Calculated properties

## InAlSe2 (space group I4/mcm)
PET-OMAD-S (machine-learned potential) results
ΔH_f: -0.67 eV per atom

## TaCoGe (space group P6_3mc)
optB86b-vdW results
ΔH_f: -0.40 eV per atom

## AuCu2Zn (space group I4/mmm)
DFT-PBEsol results
ΔH_f: -0.12 eV per atom

## cubic antiperovskite K3OI
N12 results
ΔH_f: -1.15 eV per atom

## LaAg5 (space group P6/mmm)
vdW-DF3-opt1 results
ΔH_f: -0.16 eV per atom

## Sr2AuSb (space group Fm-3m)
r2SCAN+D3(BJ) results
remark: doubtful: it includes the strain energy of another functional's geometry
ΔH_f: -1.08 eV per atom

## YSc2AlInN5 (space group Cm)
DFT (LDA) results
remark: doubtful: it includes the strain energy of another functional's geometry
ΔH_f: -1.60 eV per atom

## Y4CSeS2 (space group P2/m)
LAK results
remark: doubtful: it includes the strain energy of another functional's geometry
ΔH_f: -1.77 eV per atom

## Nb2PtAu (space group Cmmm)
revTPSS results
remark: doubtful: it includes the strain energy of another functional's geometry
ΔH_f: -0.36 eV per atom

## CdAl2Te4 (space group P4/nbm)
DFT-PBEsol results
ΔH_f: -0.24 eV per atom

## Hg2ZnSeTe2 (space group I-4m2)
DFT-PBEsol results
ΔH_f: -0.24 eV per atom

## La2GaAl2Ge (space group P-6m2)
rev-vdW-DF2 results
ΔH_f: -0.69 eV per atom

## Mg4Co3PtSb4 (space group P-43m)
r2SCAN-L results
ΔH_f: -0.30 eV per atom

## Rh3Hg2Sb (space group P-3m1)
r2SCAN-L results
remark: doubtful: it includes the strain energy of another functional's geometry
ΔH_f: 0.01 eV per atom

## In3P2Sb (space group I-4m2)
BLYP results
remark: doubtful: it includes the strain energy of another functional's geometry
ΔH_f: -0.20 eV per atom

## Cu4TiTeS3 (space group Cm)
PET-OMAD-S (machine-learned potential) results
ΔH_f: -0.54 eV per atom